Calculated properties

gas-phase ion-pair formation e⁻ + ScH(NEtMe)2 → ScH(NEtMe)⁻ (rearranged) + NEtMe⁺ (rearranged) + e⁻
functional: r²SCAN-D4//ωB97X-D3(BJ)
remark: not checked against measurements
thermochemical threshold energy at 0 K: 8.36 eV